NiPtCu$_{8}$ in P4/m, (001) biaxial strain, ε = -0.8% by EAM (force field) => energy difference ΔE with respect to the unstrained lattice 0.729 meV per atom, mean in-plane stress σ$_{∥}$ (positive = tensile) -1.282 GPa
LaPt$_{4}$Al$_{3}$ in R-3m, biaxially strained by +2.25% in the (11-20) plane, cell otherwise fixed by PET-OMat-S (machine-learned potential) => energy difference ΔE with respect to the unstrained lattice 14.95 meV per atom, mean in-plane stress σ$_{∥}$ (positive = tensile) 5.608 GPa
ordered In$_{0.75}$Ga$_{0.25}$As in P-4m2, (110) biaxial strain, ε = -0.75% by r²SCAN => energy difference ΔE with respect to the unstrained lattice 0.852 meV per atom, mean in-plane stress σ$_{∥}$ (positive = tensile) -0.680 GPa
chalcopyrite zinc germanium arsenide, [100] axis strained by -3%, remaining dimensions unchanged by PBEsol => energy difference ΔE with respect to the unstrained lattice 6.777 meV per atom, uniaxial stress (tension positive) -3.280 GPa
Y$_{2}$ZrP$_{3}$ in I4/mmm, biaxially strained by +1% in the (001) plane, cell otherwise fixed by PET-OMat-S (machine-learned potential) => energy difference ΔE with respect to the unstrained lattice 3.362 meV per atom, mean in-plane stress σ$_{∥}$ (positive = tensile) 2.494 GPa
w-boron nitride, sheared by +2.25% between the [11-20] and [1-100] axes by PBEsol => energy difference ΔE with respect to the unstrained lattice 3.755 meV per atom, shearing stress (τ) 9.099 GPa
indium monosulfide (InS) in Pnnm, (001) biaxial strain, ε = +0.8% by r²SCAN => energy difference ΔE with respect to the unstrained lattice 0.790 meV per atom, mean in-plane stress σ$_{∥}$ (positive = tensile) 0.640 GPa
Ta$_{2}$Nb$_{2}$AsN$_{3}$ in Pmm2, biaxially strained by +1.6% in the (001) plane, cell otherwise fixed by BEEF-vdW => energy difference ΔE with respect to the unstrained lattice 11.96 meV per atom, mean in-plane stress σ$_{∥}$ (positive = tensile) 9.405 GPa